compound  symmetry  theory  result
MgCo5Zn7  Imm2, #44  r²SCAN  mean Bader atomic volume of magnesium 6.2 Å³; mean Bader atomic volume of cobalt 13.4 Å³; mean Bader atomic volume of zinc 14.4 Å³
V2RhPt5  Pbam, #55  r²SCAN  mean Bader atomic volume of vanadium 9.2 Å³; mean Bader atomic volume of rhodium 14.5 Å³; mean Bader atomic volume of platinum 16.7 Å³
Ti2MnPt9  P4/mmm, #123  r²SCAN  mean Bader atomic volume of titanium 8.7 Å³; mean Bader atomic volume of manganese 9.8 Å³; mean Bader atomic volume of platinum 17.0 Å³
Ca2Pd5InAl2  P4/mbm, #127  r²SCAN  mean Bader atomic volume of calcium 13.3 Å³; mean Bader atomic volume of palladium 24.3 Å³; mean Bader atomic volume of indium 18.9 Å³; mean Bader atomic volume of aluminum 7.5 Å³